| formula | system | functional | remark | adsorption energy for molecular (undissociated) adsorption, negative if favorable [eV] |
|---|---|---|---|---|
| bare Cu(111) | RuO4 adsorbed on a full inhibitor layer of isopropanol (bound by iPrOH → C3H7O* + ½ H2; 3.4 per nm²), less one molecule per cell,, 1.48 nm² cell | rev-vdW-DF2//r2SCAN+rVV10 | not checked against measurements; the inhibitors move aside, over an unknown barrier | -2.69 |
| amorphous HfO₂ with 6.7×10¹⁴ OH/cm² | tetrakis(dimethylamido)hafnium adsorbed on a full inhibitor layer of HCOOH (bound by HCOOH + OH* → CHO2* + H2O; 6.7 per nm²), less one molecule per cell,, 1.19 nm² cell | r2SCAN+rVV10 | not checked against measurements; one patch of a glass that a learned potential made | -1.29 |
| Ru (0001), bare | bis(1-dimethylamino-2-propoxo)copper adsorbed, 1.57 nm² cell | rev-vdW-DF2//r2SCAN+rVV10 | this method missed its lab check on desorption; the adsorbed molecule has a nearly broken bond | -4.08 |
| amorphous SiO₂ with 4.1×10¹⁴ OH/cm² | HfCl4 adsorbed on a full inhibitor layer of phenylphosphonic acid (bound by PhPO3H2 + OH* → PC6H6O3* + H2O; 3.4 per nm²), less one molecule per cell,, 1.45 nm² cell | optB88-vdW//r2SCAN+rVV10 | not checked against measurements; one patch of a glass that a learned potential made; the slab has a lower form | -1.96 |
| bare TiN(100) | (dimethylamino)dimethyl(octyl)silane adsorbed, 1.78 nm² cell | rev-vdW-DF2//r2SCAN+rVV10 | not checked against measurements; crowded by its periodic images | -1.55 |
| W (110), bare | MoO2Cl2 adsorbed on a full inhibitor layer of aniline (bound by aniline → C6H6N* + ½ H2; 2.7 per nm²), 1.48 nm² cell | r2SCAN+rVV10 | not checked against measurements | -2.98 |